DFT results

Crystal; Space group; Theory; Volume [Å³ per atom]
trigonal LaY2ScO6; #156; GGA-PBE; 13.9
orthorhombic Ba2TiSnO6; #38; r²SCAN; 13.6